Simulation summary

formula  case  method  remark  result
H interstitial in an amorphous In-Zn mixed oxide (In:Zn = 2:1 by moles of metal)  charge -1, with H bonded to In at 1.73 Å, Zn at 1.82 Å, In at 2.11 Å, and 2.25 Å from the nearest O  r²SCAN  a learned potential made the glass; this method's wavenumbers just missed their lab check  highest harmonic wavenumber of H 1832 cm-1; Bader charge of H -0.40 e
O1 Zn1  As-for-O substitution (As<sub>O</sub>), neutral defect, S = 1/2, directionally averaged  PBEsol (partly with r²SCAN force constants) + T-matrix and Boltzmann transport  the same calculation in r2SCAN missed its lab check; leaves out scattering by the defect's spin or reorientation; sensitive to a small gap between the defect's levels  threshold defect concentration (lowering the lattice thermal conductivity at 300 K by 10%) 5.1e+18 cm⁻³; threshold defect concentration (lowering the lattice thermal conductivity at 300 K by 50%) 1e+20 cm⁻³
aqueous conversion of [MoO2(PO4)(OH)(H2O)]²⁻ (distorted octahedral, singlet, ligand bound by 2 phosphoryl O) to [MoO3(HPO4)(H2O)]²⁻ (octahedral, singlet, ligand bound by 2 phosphoryl O, protonated at phosphoryl O)  balanced by liquid water; ligand, in any protonation state: phosphate  ωB97M-V/SMD//B3LYP-D4 with no outer waters  not checked against measurements  standard Gibbs energy change at 25 °C 3.4 kJ/mol
conversion of HF and Si(OH)<sub>3</sub>(NHSiF<sub>3</sub>) to SiF<sub>4</sub> and Si(OH)<sub>3</sub>(NH<sub>2</sub>) in an aqueous medium  1 M in pure H2O, no dissociation, no explicit solvent waters  PBE0-D3(BJ)/SMD//B3LYP-D4  checked against only a few measurements; the continuum hydrates HF too weakly  Gibbs energy of reaction at 25 °C -40.6 kJ/mol
SiF2I2 adsorbed on Si-terminated IrSi(011) (axes b < a < c)  -  detailed balance with unit sticking on rev-vdW-DF2  this method missed its lab check on binding energies  log10 of the desorption rate constant in s⁻¹ (200 °C) 10.9; log10 of the desorption rate constant in s⁻¹ (300 °C) 11.9; log10 of the desorption rate constant in s⁻¹ (400 °C) 12.5
CO⁺ + MoCl(CO)<sub>4</sub> + 2e⁻ fragmentation channel of gas-phase MoCl(CO)<sub>5</sub> under electron impact  -  r²SCAN-D4//ωB97X-D3(BJ)  not checked against measurements  thermochemical threshold energy at 0 K 15.03 eV
diffusion of the Si self-interstitial in bulk tetragonal MoSi2  -  RPBE+D4  the same calculation in r2SCAN missed its lab check  migration barrier 0.46 eV
thermal ALD of Ru on Ru(10-15) using Ru(dmbd)(CO)<sub>3</sub> and CH<sub>3</sub>OH  doses: 10 Pa for 2 s then 100 Pa for 10 s, with 5 s purges, dmbd: 2,3-dimethylbutadiene  a mean-field microkinetic model on RPBE//rev-vdW-DF2 (worse than guessing on published processes)  this model missed its lab check; every site acts as a step edge in the model; the model has no sink for the precursor's carbon, so any that stays limits growth; no growth of Ru, with solid C favoured; that may be false, as this functional puts deposition too far uphill; not yet steady  net Ru growth per cycle (100 °C) 0.017 atoms/nm²
[Zr(OH)<sub>4</sub>(H<sub>2</sub>O)<sub>2</sub>](aq) + C<sub>3</sub>H<sub>7</sub>NO<sub>2</sub> ⇌ [Zr(C<sub>3</sub>H<sub>6</sub>NO<sub>2</sub>)(OH)<sub>3</sub>(H<sub>2</sub>O)](aq) + 2 H<sub>2</sub>O  ligand, in any protonation state: L-alaninate  ωB97M-V/SMD//B3LYP-D4 with 12 explicit outer waters  not checked against measurements, and ωB97M-V/SMD's mean absolute error on binding constants is 1.8 log units  log10 of the equilibrium constant at 25 °C 2.3; standard Gibbs energy of reaction at 25 °C -13.2 kJ/mol
a-SiOₓ (x = 1.75, Si<sub>40</sub>O<sub>70</sub> model)  reaction Si-Si + HF → Si-F + H-Si of one molecule with one Si-Si bond, one 2.29 Å bond screened for low saddle-point energy, nearest neighbours 3 O plus 1 Si for the attacked Si and 3 O plus 1 Si for the leaving Si, whose remaining bonds lie 100°, 109° and 120° from this one  r²SCAN+rVV10  this method missed its lab check on reaction energies; the glass is a bond-switching model  reaction energy (from the free gas and the empty glass, negative if favourable) -1.21 eV
F_i in a-In-Ga-Zn-O (In:Ga:Zn = 1:1:2)  Fermi level at the conduction band edge, relative to ½F<sub>2</sub>  HSE06 (relaxed in HSE06)  a learned potential made the glass; not checked against measurements  standard deviation over sites of the formation energy (charge -1) 0.34 eV
gas-phase reaction BF(OH)2 → BF(OH) + OH  -  PBE0-D3(BJ)  -  B-O distance to the leaving ligand in the reactant 1.361 Å; total Wiberg-Mayer bond order to the leaving ligand 1.11; relaxed force constant of the bond that breaks 636 N/m; Bader charge on the leaving ligand in the reactant -0.79 e; electronic dissociation energy to unrelaxed fragments 621 kJ/mol
amorphous Ga<sub>2</sub>O<sub>3</sub>  Ga atom (bonded to 6 O at 1.87 to 2.13 Å), undefected host, quenched structure no. 4  r²SCAN with semicore states  such values missed their lab check; a learned potential made the glass  quadrupole coupling C_Q of ⁷¹Ga -13.0 MHz
substitutional defect (NH<sub>2</sub>)_Se in an unsupported 2H-WSe<sub>2</sub> monolayer  -  rev-vdW-DF2  -  most stable charge with Fermi level in mid gap 1 e
MgCp2 adsorbed on Ge(100)-(2×1), with one Cl on each dimer atom  non-dissociative adsorption, θ = 0.78 nm⁻²  rev-vdW-DF2//r²SCAN+rVV10  not checked against measurements; at best metastable, as a reacted form is lower in r2SCAN+rVV10  adsorption energy (negative if bound) -0.44 eV
gas-phase reaction PEt → P + Et  -  PBE0-D3(BJ)  -  P-C distance to the leaving ligand in the reactant 1.840 Å; total Wiberg-Mayer bond order to the leaving ligand 1.04; relaxed force constant of the bond that breaks 273 N/m; Bader charge on the leaving ligand in the reactant -0.47 e; electronic dissociation energy to unrelaxed fragments 306 kJ/mol